First-principles data

DFT (r2SCAN) run on zinc-blende GaAs [F-43m], As on Ga's site next to Be on Ga's site, in its lowest form at each charge finished: relaxation volume ΔV_rel of the 0 charge state = -5.2 Å^3, dE_f/dε for biaxial strain in the (001) plane, tension positive, q = 0 = 27 meV/%, dE_f/dε for uniaxial stress ∥ [110] (ε > 0 in tension, q = 0, min. over orientations) = 9 meV/%, maximum ∂E_form/∂ε over orientations, uniaxial tension along [110] with lateral relaxation, charge state 0 = 18 meV/%
hybrid DFT (HSE06) run on Si2N2O [Cmc21], P on Si's site next to P on Si's site, in its lowest form at each charge (remark: not checked against measurements) finished: relaxation volume ΔV_rel of the -2 charge state, Fermi energy at the valence band edge = 11.1 Å^3, relaxation volume in charge state -2 with the Fermi level at the conduction band minimum = -7.5 Å^3, formation energy shift per percent of tensile biaxial (001) strain, q = -2, at E_F = E_V = -179 meV/%, linear coefficient of E_f(ε) for uniaxial stress in the [100] direction, ε > 0 in tension, charge state -2, ε_F at the VBM = -31 meV/%
DD-r2SCAN run on β-gallium sesquioxide, S incorporated on the O sublattice complexed with S incorporated on the O sublattice, energetically preferred configuration in each charge state (remark: the pair may not be bound; not checked against measurements) finished: relaxation volume ΔV_rel of the 0 charge state = 22.1 Å^3, dE_f/dε for biaxial strain in the (001) plane, tension positive, q = 0 = -235 meV/%, formation energy change per unit tensile strain under [100] uniaxial stress, defect charge 0 = -3 meV/%
DFT (r2SCAN) run on 4H-carborundum [P6_3mc], Mg incorporated on the Si sublattice complexed with a C-on-Si antisite, energetically preferred configuration in each charge state (remark: not checked against measurements) finished: relaxation volume ΔV_rel of the -2 charge state, Fermi energy at the valence band edge = -1.9 Å^3, relaxation volume in charge state -2 with the Fermi level at the conduction band minimum = -2.6 Å^3, formation energy shift per percent of tensile biaxial (001) strain, q = -2, at E_F = E_V = 87 meV/%, rate of change of the formation energy with uniaxial-stress tensile strain along [100], q = -2, Fermi energy at the valence band edge, lowest value over orientations = 9 meV/%, strain coefficient of the formation energy (tension positive) for uniaxial loading along [100] with free lateral relaxation, most positive over orientations, charge -2, Fermi level at E_V = 53 meV/%
DFT (r2SCAN) run on zinc-blende InP [F-43m], W on In's site, in its lowest form at each charge finished: relaxation volume ΔV_rel of the +1 charge state, Fermi energy at the valence band edge = -7.4 Å^3, relaxation volume in charge state +1 with the Fermi level at the conduction band minimum = 6.3 Å^3, formation energy shift per percent of tensile biaxial (001) strain, q = +1, at E_F = E_V = 29 meV/%, linear coefficient of E_f(ε) for uniaxial stress in the [110] direction, ε > 0 in tension, charge state +1, ε_F at the VBM = 14 meV/%
hybrid DFT (HSE06) run on wurtzite zinc monoxide, Pd incorporated on the Zn sublattice, energetically preferred configuration in each charge state (remark: not checked against measurements) finished: relaxation volume ΔV_rel of the 0 charge state = 5.3 Å^3, dE_f/dε for biaxial strain in the (001) plane, tension positive, q = 0 = -87 meV/%, dE_f/dε for uniaxial stress ∥ [100] (ε > 0 in tension, q = 0, min. over orientations) = -55 meV/%, maximum ∂E_form/∂ε over orientations, uniaxial tension along [100] with lateral relaxation, charge state 0 = -9 meV/%
DFT (r2SCAN) run on AlTiN2 [I4_1/amd], V_N–C complex, 3 Al and 3 Ti around the carbon atom (remark: rough, from a coarse k-mesh) finished: Ω_rel = 1.7 Å^3
HSEsol run on cubic yttrium sesquioxide, Zr incorporated on the Y sublattice complexed with Ca incorporated on the Y sublattice, energetically preferred configuration in each charge state (remark: not checked against measurements) finished: relaxation volume ΔV_rel of the 0 charge state = -5.1 Å^3, minimum dE_f/dε over defect orientations for biaxial tensile strain in the (001) plane, charge state 0 = 43 meV/%, maximum dE_f/dε over defect orientations for biaxial tensile strain in the (001) plane, charge state 0 = 57 meV/%, dE_f/dε for uniaxial stress ∥ [110] (ε > 0 in tension, q = 0, min. over orientations) = 2 meV/%, maximum ∂E_form/∂ε over orientations, uniaxial tension along [110] with lateral relaxation, charge state 0 = 37 meV/%
DD-r2SCAN run on elemental silicon-I, N substitutional complexed with an Au substitutional, energetically preferred configuration in each charge state (remark: the spin is unsure) finished: relaxation volume ΔV_rel of the 0 charge state = -17.8 Å^3, dE_f/dε for biaxial strain in the (001) plane, tension positive, q = 0 = 139 meV/%, dE_f/dε for uniaxial stress ∥ [110] (ε > 0 in tension, q = 0, min. over orientations) = 15 meV/%, maximum ∂E_form/∂ε over orientations, uniaxial tension along [110] with lateral relaxation, charge state 0 = 115 meV/%
HSEsol run on monoclinic zirconium(IV) oxide, Y incorporated on the Zr sublattice complexed with Ta incorporated on the Zr sublattice, energetically preferred configuration in each charge state (remark: not checked against measurements) finished: relaxation volume ΔV_rel of the +1 charge state, Fermi energy at the valence band edge = 1.0 Å^3, relaxation volume in charge state +1 with the Fermi level at the conduction band minimum = 2.1 Å^3
hybrid DFT (HSE06) run on beta-trisilicon tetranitride [P6_3/m], B incorporated on the Si sublattice complexed with Al incorporated on the Si sublattice, energetically preferred configuration in each charge state (remark: not checked against measurements) finished: relaxation volume ΔV_rel of the -1 charge state, Fermi energy at the valence band edge = -2.2 Å^3, relaxation volume in charge state -1 with the Fermi level at the conduction band minimum = -4.4 Å^3
DD-r2SCAN run on wurtzite GaN [P63mc], F on N's site next to a vacancy of Ga, in its lowest form at each charge (remark: not checked against measurements) finished: relaxation volume ΔV_rel of the 0 charge state = 4.4 Å^3, dE_f/dε for biaxial strain in the (001) plane, tension positive, q = 0 = -87 meV/%, dE_f/dε for uniaxial stress ∥ [100] (ε > 0 in tension, q = 0, min. over orientations) = -41 meV/%, maximum ∂E_form/∂ε over orientations, uniaxial tension along [100] with lateral relaxation, charge state 0 = -11 meV/%
DFT (r2SCAN) run on B1 titanium(IV) carbide, Y incorporated on the Ti sublattice (remark: not checked against measurements) finished: Ω_rel = 10.8 Å^3, formation energy sensitivity to equibiaxial tensile strain in the (001) plane, ∂E_form/∂ε = -269 meV/%, strain derivative of the defect formation energy under uniaxial tension along [100] = -108 meV/%
hybrid DFT (HSE06) run on wurtzite aluminium nitride [P6_3mc], Li incorporated on the Al sublattice complexed with Be incorporated on the Al sublattice, energetically preferred configuration in each charge state (remark: the spin is unsure; not checked against measurements) finished: relaxation volume ΔV_rel of the 0 charge state = 0.2 Å^3, dE_f/dε for biaxial strain in the (001) plane, tension positive, q = 0 = -12 meV/%, dE_f/dε for uniaxial stress ∥ [100] (ε > 0 in tension, q = 0, min. over orientations) = -12 meV/%, maximum ∂E_form/∂ε over orientations, uniaxial tension along [100] with lateral relaxation, charge state 0 = 3 meV/%
DD-r2SCAN run on zinc-blende GaP [F-43m], Si on P's site, in its lowest form at each charge (remark: not checked against measurements) finished: relaxation volume ΔV_rel of the 0 charge state = 4.2 Å^3, dE_f/dε for biaxial strain in the (001) plane, tension positive, q = 0 = -27 meV/%, dE_f/dε for uniaxial stress ∥ [110] (ε > 0 in tension, q = 0, min. over orientations) = -34 meV/%, maximum ∂E_form/∂ε over orientations, uniaxial tension along [110] with lateral relaxation, charge state 0 = 8 meV/%
hybrid DFT (HSE06) run on cubic calcium difluoride, native F interstitial complexed with a missing Ca atom, energetically preferred configuration in each charge state (remark: not checked against measurements) finished: relaxation volume ΔV_rel of the -1 charge state, Fermi energy at the valence band edge = 16.5 Å^3, relaxation volume in charge state -1 with the Fermi level at the conduction band minimum = 4.3 Å^3, formation energy shift per percent of tensile biaxial (001) strain, q = -1, at E_F = E_V = -127 meV/%, rate of change of the formation energy with uniaxial-stress tensile strain along [110], q = -1, Fermi energy at the valence band edge, lowest value over orientations = -48 meV/%, strain coefficient of the formation energy (tension positive) for uniaxial loading along [110] with free lateral relaxation, most positive over orientations, charge -1, Fermi level at E_V = -18 meV/%
DD-r2SCAN run on alpha-aluminum(III) oxide [R-3c], Ge incorporated on the Al sublattice complexed with F incorporated on the O sublattice, energetically preferred configuration in each charge state (remark: not checked against measurements) finished: relaxation volume ΔV_rel of the 0 charge state = 11.2 Å^3, dE_f/dε for biaxial strain in the (001) plane, tension positive, q = 0 = -369 meV/%, dE_f/dε for uniaxial stress ∥ [100] (ε > 0 in tension, q = 0, min. over orientations) = -158 meV/%, maximum ∂E_form/∂ε over orientations, uniaxial tension along [100] with lateral relaxation, charge state 0 = -114 meV/%
DD-r2SCAN run on alpha-quartz silicon(IV) oxide, S incorporated on the O sublattice complexed with B incorporated on the Si sublattice, energetically preferred configuration in each charge state (remark: not checked against measurements) finished: relaxation volume ΔV_rel of the 0 charge state = 14.0 Å^3
hybrid DFT (HSE06) run on diamond-cubic germanium, Ni substitutional, energetically preferred configuration in each charge state (remark: the spin is unsure) finished: relaxation volume ΔV_rel of the -1 charge state, Fermi energy at the valence band edge = -6.5 Å^3, relaxation volume in charge state -1 with the Fermi level at the conduction band minimum = -14.6 Å^3, minimum dE_f/dε over defect orientations for biaxial tensile strain in the (001) plane, q = -1, E_F at the VBM = -65 meV/%, maximum dE_f/dε over defect orientations for biaxial tensile strain in the (001) plane, q = -1, E_F at the VBM = 90 meV/%, rate of change of the formation energy with uniaxial-stress tensile strain along [110], q = -1, Fermi energy at the valence band edge, lowest value over orientations = -64 meV/%, strain coefficient of the formation energy (tension positive) for uniaxial loading along [110] with free lateral relaxation, most positive over orientations, charge -1, Fermi level at E_V = 44 meV/%
hybrid DFT (HSE06) run on ZnTe [F-43m], Al on Zn's site next to interstitial H, in its lowest form at each charge (remark: not checked against measurements) finished: relaxation volume ΔV_rel of the 0 charge state = 3.7 Å^3, dE_f/dε for biaxial strain in the (001) plane, tension positive, q = 0 = -10 meV/%, dE_f/dε for uniaxial stress ∥ [110] (ε > 0 in tension, q = 0, min. over orientations) = -10 meV/%, maximum ∂E_form/∂ε over orientations, uniaxial tension along [110] with lateral relaxation, charge state 0 = -1 meV/%
DFT (r2SCAN) run on Al3Ni5 [Cmmm], missing Ni atom complexed with an interstitial N atom, V_Ni on Wyckoff 4e, a < b finished: Ω_rel (supercell size: 192 sites) = 3.8 Å^3, shortest defect–Ni distance = 1.84 Å, N–vacancy-centre distance = 1.51 Å, Bader charge of the N defect atom = -2.05 e
DFT (r2SCAN) run on Ni2Al3 [P-3m1], interstitial W next to a vacancy of Ni, in a hole beside the vacant site finished: Ω_rel (supercell size: 180 sites) = 9.5 Å^3, shortest defect–Al distance = 2.54 Å, W–vacancy-centre distance = 2.90 Å, Bader charge of the W defect atom = -3.26 e
DFT (r2SCAN) run on titanium disilicide [Cmcm], interstitial P atom, most stable site, P takes a site of Si and pushes that atom out, P next to 2 Si and 6 Ti, host Si displaced off the lattice sites (remark: rough, from a coarse k-mesh) finished: Ω_rel = 18.0 Å^3
DFT (r2SCAN) run on hexagonal La2O3 [P-3m1], Si on La's site next to Sr on La's site, in its lowest form at each charge (remark: not checked against measurements) finished: relaxation volume ΔV_rel of the -2 charge state, Fermi energy at the valence band edge = 6.7 Å^3, relaxation volume in charge state -2 with the Fermi level at the conduction band minimum = 6.1 Å^3, formation energy shift per percent of tensile biaxial (001) strain, q = -2, at E_F = E_V = -120 meV/%, rate of change of the formation energy with uniaxial-stress tensile strain along [100], q = -2, Fermi energy at the valence band edge, lowest value over orientations = -27 meV/%, strain coefficient of the formation energy (tension positive) for uniaxial loading along [100] with free lateral relaxation, most positive over orientations, charge -2, Fermi level at E_V = -17 meV/%
r2SCAN (VASP) run on boron monoarsenide [F-43m], Y substituting for B at the (111) coherent twin boundary, rotational twin, charge state 0 finished: defect relaxation volume away from the fault, in the bulk-like region = 25.3 Å^3
DD-r2SCAN run on MgO [Fm-3m], Ti on Mg's site next to a vacancy of O, in its lowest form at each charge (remark: not checked against measurements) finished: relaxation volume ΔV_rel of the 0 charge state = 4.7 Å^3
hybrid DFT (HSE06) run on rutile tin(IV) oxide, Ni incorporated on the Sn sublattice, energetically preferred configuration in each charge state (remark: not checked against measurements) finished: relaxation volume ΔV_rel of the -2 charge state, Fermi energy at the valence band edge = 1.3 Å^3, relaxation volume in charge state -2 with the Fermi level at the conduction band minimum = -16.4 Å^3
hybrid DFT (HSE06) run on zinc-blende cadmium(II) telluride, Cl incorporated on the Te sublattice complexed with As incorporated on the Te sublattice, energetically preferred configuration in each charge state (remark: not checked against measurements) finished: relaxation volume ΔV_rel of the 0 charge state = -12.7 Å^3, minimum dE_f/dε over defect orientations for biaxial tensile strain in the (001) plane, charge state 0 = 21 meV/%, maximum dE_f/dε over defect orientations for biaxial tensile strain in the (001) plane, charge state 0 = 23 meV/%, dE_f/dε for uniaxial stress ∥ [110] (ε > 0 in tension, q = 0, min. over orientations) = 0 meV/%, maximum ∂E_form/∂ε over orientations, uniaxial tension along [110] with lateral relaxation, charge state 0 = 20 meV/%
DFT (r2SCAN) run on HfZrO4 [Pc], Sr on Hf's site next to Ti on Hf's site, an ordered alloy, in its lowest form at each charge (remark: not checked against measurements) finished: relaxation volume ΔV_rel of the -2 charge state, Fermi energy at the valence band edge = 12.0 Å^3, relaxation volume in charge state -2 with the Fermi level at the conduction band minimum = 7.9 Å^3, formation energy shift per percent of tensile biaxial (001) strain, q = -2, at E_F = E_V = -189 meV/%, linear coefficient of E_f(ε) for uniaxial stress in the [100] direction, ε > 0 in tension, charge state -2, ε_F at the VBM = -31 meV/%
DD-r2SCAN run on baddeleyite-type hafnium(IV) oxide, missing O atom complexed with La incorporated on the Hf sublattice, energetically preferred configuration in each charge state (remark: not checked against measurements) finished: relaxation volume ΔV_rel of the +1 charge state, Fermi energy at the valence band edge = 7.1 Å^3, relaxation volume in charge state +1 with the Fermi level at the conduction band minimum = 8.3 Å^3, formation energy shift per percent of tensile biaxial (001) strain, q = +1, at E_F = E_V = -137 meV/%, linear coefficient of E_f(ε) for uniaxial stress in the [100] direction, ε > 0 in tension, charge state +1, ε_F at the VBM = 4 meV/%
hybrid DFT (HSE06) run on cubic zinc monosulfide, interstitial He atom, lowest-energy state along the hop path (remark: not checked against measurements) finished: relaxation volume ΔV_rel of the 0 charge state = 4.5 Å^3
DFT (r2SCAN) run on niobium disilicide [P6_222], V_Si–H complex, 1 Si and 1 Nb around the hydrogen atom (remark: rough, from a coarse k-mesh) finished: Ω_rel = -0.6 Å^3